{"formula": "InCuSiTe4", "sg": "I-4", "xc": "DFT (PBEsol)", "elastic constant C13 [GPa]": 26.93, "elastic constant C33 [GPa]": 42.02, "elastic constant C44 [GPa]": 25.65, "Poisson's ratio (Hill average)": 0.275, "longitudinal speed of sound in a polycrystal [km/s]": 3.091, "transverse speed of sound in a polycrystal [km/s]": 1.722}
{"formula": "Sr4As2HBr", "sg": "R-3m", "xc": "DFT (PBEsol)", "elastic constant C13 [GPa]": 18.79, "elastic constant C33 [GPa]": 24.72, "elastic constant C44 [GPa]": 21.20, "Poisson's ratio (Hill average)": 0.245, "longitudinal speed of sound in a polycrystal [km/s]": 3.398, "transverse speed of sound in a polycrystal [km/s]": 1.975}
{"formula": "AlK2H5", "sg": "P4/mmm", "xc": "HSE06 hybrid DFT", "elastic constant C13 [GPa]": 10.46, "elastic constant C33 [GPa]": 63.32, "elastic constant C44 [GPa]": 15.10, "Poisson's ratio (Hill average)": 0.211, "longitudinal speed of sound in a polycrystal [km/s]": 5.284, "transverse speed of sound in a polycrystal [km/s]": 3.199}
{"formula": "SnGe2SiTe8", "sg": "P-4", "xc": "r2SCAN meta-GGA", "remark": "doubtful: it relaxed to a cell whose proportions differ from the given one's by over 8%", "elastic constant C13 [GPa]": 14.80, "elastic constant C33 [GPa]": 24.89, "elastic constant C44 [GPa]": 15.69, "Poisson's ratio (Hill average)": 0.245, "longitudinal speed of sound in a polycrystal [km/s]": 2.291, "transverse speed of sound in a polycrystal [km/s]": 1.331}
{"formula": "WGeSi", "sg": "I4mm", "xc": "DFT (PBEsol)", "elastic constant C13 [GPa]": 101.5, "elastic constant C33 [GPa]": 453.8, "elastic constant C44 [GPa]": 176.4, "Poisson's ratio (Hill average)": 0.187, "longitudinal speed of sound in a polycrystal [km/s]": 6.237, "transverse speed of sound in a polycrystal [km/s]": 3.870}
{"formula": "Zn5MgSe6", "sg": "P3m1", "xc": "DFT (PBEsol)", "elastic constant C13 [GPa]": 37.11, "elastic constant C33 [GPa]": 115.2, "elastic constant C44 [GPa]": 19.32, "Poisson's ratio (Hill average)": 0.324, "longitudinal speed of sound in a polycrystal [km/s]": 4.340, "transverse speed of sound in a polycrystal [km/s]": 2.215}
{"formula": "TiBaN2", "sg": "P4/nmm", "xc": "DFT (PBEsol)", "elastic constant C13 [GPa]": 65.32, "elastic constant C33 [GPa]": 138.1, "elastic constant C44 [GPa]": 35.08, "Poisson's ratio (Hill average)": 0.313, "longitudinal speed of sound in a polycrystal [km/s]": 5.601, "transverse speed of sound in a polycrystal [km/s]": 2.924}
{"formula": "HfCaSb2", "sg": "R3m", "xc": "DFT (PBEsol)", "elastic constant C13 [GPa]": 49.64, "elastic constant C33 [GPa]": 95.28, "elastic constant C44 [GPa]": 39.74, "Poisson's ratio (Hill average)": 0.302, "longitudinal speed of sound in a polycrystal [km/s]": 3.688, "transverse speed of sound in a polycrystal [km/s]": 1.964}
{"formula": "SnNiAuIn", "sg": "P3m1", "xc": "DFT (PBEsol)", "elastic constant C13 [GPa]": 82.68, "elastic constant C33 [GPa]": 195.0, "elastic constant C44 [GPa]": 52.34, "Drude plasma energy (mean over directions) [eV]": 6.947, "Drude plasma energy (in the basal plane) [eV]": 7.715, "Drude plasma energy (along c) [eV]": 5.073}
{"formula": "PdFeZr4", "sg": "P4/mmm", "xc": "DFT (PBEsol)", "elastic constant C13 [GPa]": 115.2, "elastic constant C33 [GPa]": 160.3, "elastic constant C44 [GPa]": 46.34, "largest spin moment on one atom [μB]": 0.545, "Poisson's ratio (Hill average)": 0.359, "longitudinal speed of sound in a polycrystal [km/s]": 4.816}
{"formula": "CuIr", "sg": "P4/nmm", "xc": "r2SCAN meta-GGA", "elastic constant C13 [GPa]": 193.6, "elastic constant C33 [GPa]": 251.0, "elastic constant C44 [GPa]": 144.7, "Poisson's ratio (Hill average)": 0.297, "longitudinal speed of sound in a polycrystal [km/s]": 4.859, "transverse speed of sound in a polycrystal [km/s]": 2.610}
{"formula": "NbKRb2O4", "sg": "I-42m", "xc": "HSE06 hybrid DFT", "elastic constant C13 [GPa]": 26.57, "elastic constant C33 [GPa]": 49.45, "elastic constant C44 [GPa]": 10.39, "Poisson's ratio (Hill average)": 0.357, "longitudinal speed of sound in a polycrystal [km/s]": 3.679, "transverse speed of sound in a polycrystal [km/s]": 1.735}